Sn2S3Se, sheet by r²SCAN (remark: doubtful) => ionization potential 6.79 eV
8H-zinc sulfide by GGA-PBEsol => mean electron effective mass 0.17 electron masses [lab value: ZnS (phase not stated): electron mass = 0.27 m_e (300 K, zincblende and wurtzite not distinguished)]
In3AlAs2Bi2 (Cm, monoclinic) by PET-OMat-S (machine-learned potential) => formation energy -0.10 eV per atom
B4N3As (P-6m2, hexagonal) by DFT-LDA => mean electron effective mass 0.08 electron masses